## orthorhombic germanium(IV) sulfide (Fdd2, #43), titanium replacing germanium (site 1 of 2), 1 in 12
HSE06 results
remark: doubtful: it includes the strain energy of another functional's geometry
substitutional energy: -2.00 eV

## rhombohedral Be<sub>2</sub>H<sub>4</sub>BNO<sub>3</sub>F<sub>2</sub> (R3, #146), germanium replacing boron, 1 in 4
SevenNet-l3i5+D3(BJ) (machine-learned potential) results
substitutional energy: 4.01 eV

## C15 V<sub>2</sub>Ta, cadmium replacing tantalum, 1 in 8
BEEF-vdW results
substitutional energy: 1.67 eV

## B3As2Sb (I-4m2), S substituting for As, 1 in 10
SevenNet-0 (machine-learned potential) results
substitutional energy: 0.12 eV

## CdP2 (Pna21), Ni substituting for P (site 2 of 2), 1 in 16
r²SCAN+rVV10 results
substitutional energy: 2.01 eV

## monoclinic Zn<sub>5</sub>CuHf<sub>6</sub> (C2/m, #12), gold replacing zinc (site 1 of 3), 1 in 10
r2SCAN results
substitutional energy: -0.28 eV

## ZnTi<sub>2</sub>N MAX phase, ruthenium replacing zinc, 1 in 8
PET-OMAD-S (machine-learned potential) results
substitutional energy: 0.25 eV

## hexagonal dinickel germanide (P6<sub>3</sub>/mmc, #194), manganese replacing germanium, 1 in 12
r2SCAN results
substitutional energy: 0.34 eV